DFT results

* RuCoNi [I4mm, #107], (100)-oriented surface, film 10.2 angstroms in thickness: r2SCAN meta-GGA work function 4.47 eV
* Pd5Au7 [C2/m, #12]: DFT (PBEsol) calculated band gap 0.00 eV